| crystal | case | method | remark | result |
|---|---|---|---|---|
| HCOOH* dissociation to COOH* and H* on the Mo(110) surface with 2.3 preadsorbed EtCp ligands per nm² | 1.75 nm² cell | RPBE//rev-vdW-DF2 | not checked against measurements | energy change of the surface reaction, each species adsorbed on its own 0.06 eV |
| SiO2(101) surface (α-cristobalite) bearing 4.9 OH/nm² as single silanols | reaction O-H* + Co(EtCp)2 → O-Co(EtCp)* + EtCpH (first ligand exchange), 1.63 nm² cell | HSE06-D3(BJ)//r²SCAN+rVV10 | not checked against measurements; its electronic state is in doubt | ΔE_rxn from the separated reactants to the separated products 0.12 eV; ΔE_rxn from the separated reactants to the separated products, at the most favourable site found -0.20 eV; energy required to desorb the gaseous product 0.31 eV |
| the reaction CH2C(O)CHC(CH2)O* + O* → CH2C(O)CHC(CH)O* + OH* on Pt(111) | - | RPBE//rev-vdW-DF2 | not checked against measurements | energy change of the surface reaction, each species adsorbed on its own -0.12 eV |
| the reaction AlCl3* → AlCl2* + Cl* on Al/Ru-terminated RuAl(110) | - | RPBE//rev-vdW-DF2 | this method puts whole depositions too far uphill | energy change of the surface reaction, each species adsorbed on its own 0.02 eV |